Simulation summary

formula & case & method & remark & lower limit of lg(r_TiN(100)/r_SiO2) at 250 °C & lower limit of lg(r_TiN(100)/r_SiO2) at 350 °C & log10 of the TiN(100)/SiO2 uptake rate ratio, upper limit, at 250 °C & log10 of the TiN(100)/SiO2 uptake rate ratio, upper limit, at 350 °C \\
\hline
bare TiN(100) vs. amorphous SiO2 (4.1 OH nm⁻²) & initial uptake of tricarbonyl(trimethylenemethane)ruthenium after the inhibitor ethanol (100 Pa; a full layer wherever it stays), precursor at 10 Pa & transition-state theory on r2SCAN+rVV10 (no better than guessing on published processes) & this method missed its lab check on sticking probabilities; first steps on ideal surfaces, not a film's selectivity; one patch of a glass that a learned potential made; the limits are for a further step that takes 1 s or no time; the reference surface relaxed to a lower form; the slab has a lower form; this approach missed its lab check on selectivity; uptake on TiN(100) may be too low & -18.8 & -17.5 & -17.3 & -12.2 \\